Calculated properties

crystal & functional & magnetization M [μ_B/atom] \\
\hline
B32 sodium thallide & r²SCAN & 0.00 \\